DFT results

## PdCs$_2$F$_6$ (Fm$\bar{3}$m, no. 225), -1% uniaxial strain parallel to [111]
SCAN results
average electron effective mass: 3.19 m₀

## Rb5PH2 (P4/mmm)
PBE+D3 results
average electron effective mass: 0.42 m₀

## silver plumbite (Ag$_2$PbO$_2$) (C2/c, no. 15), -1% uniaxial strain parallel to [100]
WC results
average electron effective mass: 0.44 m₀

## GeSi$_2$O$_6$ (C2, no. 5)
SCAN results
average electron effective mass: 0.53 m₀